First-principles data

bixbyite In2O3 (space group Ia-3), substitutional chromium on the indium site, charge +1, spin 1, on the In site with 6 O at a mean 2.19 Å, about C2 symmetry, nucleus: In with 6 O at 2.16 to 2.30 Å, 3.79 Å from the atom with the most spin, mean of 2 alike | DD-PBE0 on HSE06 geometries | C_Q(¹¹⁵In) 170 MHz | ∫(ρ↑ − ρ↓) dV over the atom's Voronoi cell 0.001 electrons